rock-salt hafnium(IV) carbide (space group Fm-3m) | GGA-PBEsol | a-axis lattice constant 4.605 Å | volumetric mass density 12.96 g/cm³ | average nearest-neighbor distance 2.302 Å; vs observed: a = 4.646 Å (NaCl type), density 12.65 g/cm³ (ceramic)
NaMoS3 (space group Pm-3m), at 3 GPa | DFT-LDA | V/N 20 Å3/atom
WSSe, 2D slab, -2% biaxial strain in its plane | GFN1-xTB (tight binding) | calculated VBM–CBM gap 2.2 eV
RbKCl2 (space group P4/mmm), -1.6% uniaxial strain along [001] | GGA-PBE | a-axis lattice constant 3.924 Å | lattice constant c 15.44 Å | volumetric mass density 2.730 g/cm³ | average nearest-neighbor distance 3.370 Å | shortest K–X distance (X in the first shell) 3.345 Å | longest K bond length in the first coordination shell 3.353 Å; vs observed: unstrained K0.5Rb0.5Cl (alloy, rock salt, Fm-3m): density 2.434 g/cm³ (300 K, X-ray density)